At the PBEsol level, the band of the symmetric N-H stretch of weakly hydrogen-bonded NH2 bonded to Si (the higher in wavenumber of 2 such; 3 modes per cell) at the reacting site before the step N-H* + HfCl4 → N-HfCl3* + HCl on low-cristobalite SiO2(101) (NH2 coverage: 4.9 nm⁻²) (supercell cross-section 1.6 nm²) (remark: one of several forms of this termination) shows a ⟨d⟩ of the stretching bonds of 1.032 Å. At the r2SCAN+rVV10 level, the band of the antisymmetric Mo-Cl stretch of Cl bonded to Mo (mixed with the skeletal bend at Mo bonded to three Cl and two N; skeletal bend at Si bonded to four N; one mode per cell) at the reacting site after the step N-MoCl4* + NH3 → N-MoCl3(NH2)* + HCl (earlier: MoCl5 binds at N-H and loses Cl as HCl; one surface proton had also moved) on (0001) face of beta-Si3N4 carrying 6.0 NH2 sites and 6.0 NH sites per nm² (supercell cross-section 1.5 nm²) (remark: the product may have lower forms) shows a ⟨d⟩ of the stretching bonds of 2.378 Å and a Cartesian harmonic force constant k coupling the two atoms along their bond of 7.9 eV/Å².